Calculated properties

Compound	Method	(+/−) depth [eV]	Optical ionisation energy [eV]
Al48N48 doped with selenium and strained to +1.8%	HSE (32% exact exchange) with Kumagai-Oba charge correction	0.277	1.19